HSE06 gives a substitutional Hg impurity at the Li site in LiNbO3-type LiUO3 (1 in 8) (remark: doubtful: it includes the strain energy of another functional's geometry) a substitution energy of 5.89 eV. SG4 predicts that Mg substituting for Zn (next to 6 Cu and 8 Zn) in Cu4Zn3 (I4/mmm) (1 in 15) (remark: doubtful: it includes the strain energy of another functional's geometry) has a substitution energy of 0.06 eV. MACE-MPA-0 (machine-learned potential) gives a substitutional Si impurity at the Ga site (site 2 of 3) in InGa3Sb4 (Pm, monoclinic) (1 in 12) a substitution energy of 0.98 eV. r2SCAN gives a substitutional Cl impurity at the S site (next to 1 Cu and 2 Pt) in lisiguangite (CuPtBiS3) (1 in 24) a substitution energy of 0.82 eV. r2SCAN+D3(BJ)+SOC gives a substitutional Hf impurity at the Sc site in CaScZn4 (F-43m, cubic) (1 in 4) a substitution energy of 0.91 eV. HSE06 predicts that Se substituting for P in Ga3Al3N4P2 (P-4m2) (1 in 8) (remark: doubtful: it includes the strain energy of another functional's geometry) has a substitution energy of 0.94 eV. PET-OMAD-S (machine-learned potential) predicts that a substitutional Ge impurity at the As site in CuGa2AsSe2 (I-4m2, tetragonal) (1 in 9) has a substitution energy of 0.67 eV. PBEsol gives a substitutional Pb impurity at the Na site in CsRbNa2Se2 (P4mm, tetragonal) (1 in 8) a substitution energy of 2.43 eV. HSE06 predicts that a substitutional Ga impurity at the Au site in BaCa2Au2 (I4/mmm, tetragonal) (1 in 10) has a substitution energy of 0.81 eV. PET-OMat-S (machine-learned potential) gives a substitutional Ag impurity at the Ni site in HfNi2Si2 (I4/mmm, tetragonal) (1 in 10) a substitution energy of 2.05 eV. PBEsol gives Pd substituting for Rh (site 2 of 2) in RhSi3As2 (P1) (1 in 6) a substitution energy of 0.92 eV. r2SCAN gives a substitutional Pb impurity at the Al site (site 1 of 3) in Sr2MgAu3Al4 (C222, orthorhombic) (1 in 12) a substitution energy of 0.83 eV. PBEsol predicts that Au substituting for Pt in PtZn7 (Fm-3m) (1 in 4) (remark: doubtful) has a substitution energy of 1.05 eV. HSE06 predicts that a substitutional Pt impurity at the In site in TiAl3-type Pd3In (I4/mmm, tetragonal) (1 in 8) has a substitution energy of 2.45 eV. PBEsol predicts that As substituting for Ge in Ca3PdAl3Ge2 (P31m) (1 in 6) has a substitution energy of -0.94 eV. LDA predicts that Bi substituting for Mg in MgCuSnS4 (Imma) (1 in 4) (remark: doubtful: it includes the strain energy of another functional's geometry) has a substitution energy of 1.55 eV. r2SCAN gives Ti substituting for Cr in SrCrNiP2 (I-4m2) (1 in 5) a substitution energy of -2.84 eV. PET-OMat-S+D3(BJ) (machine-learned potential) predicts that Lu substituting for Sr (site 2 of 2) in Sr2GeS4 (P21/m) (1 in 8) has a substitution energy of 1.11 eV. HSE06 gives a substitutional Hf impurity at the vanadium site in Nb2V3Al (R-3m, rhombohedral) (1 in 12) a substitution energy of 0.95 eV. PET-OMat-S (machine-learned potential) gives a substitutional Pb impurity at the Ag site (site 2 of 2) in Ag2SbAlTe4 (I-4, tetragonal) (1 in 10) a substitution energy of 0.39 eV. SOGGA11 gives a substitutional Te impurity at the S site (next to 1 Cu and 3 Ti) in Cu2Ti3CrS8 (R-3m, rhombohedral) (1 in 16) (remark: not the ground state; doubtful: it includes the strain energy of another functional's geometry) a substitution energy of 1.04 eV. PBEsol predicts that a substitutional Hf impurity at the Nb site (site 2 of 3) in ZrNb5C5 (P-1, triclinic) (1 in 15) has a substitution energy of -0.47 eV. r2SCAN+rVV10+SOC gives Cd substituting for In in Ti4InN (P21/m) (1 in 4) (remark: doubtful: it includes the strain energy of another functional's geometry) a substitution energy of 0.63 eV. PBEsol gives a substitutional Cu impurity at the Au site in Sr2Au2Bi (P4/mbm, tetragonal) (1 in 12) a substitution energy of 1.10 eV.